DFT results

Compound  Space group  Case  Theory  Computed energy band gap [eV]
Nb2GaC MAX phase  P63/mmc  (11-20) surface, 7.8 Å film  HSE06  0.00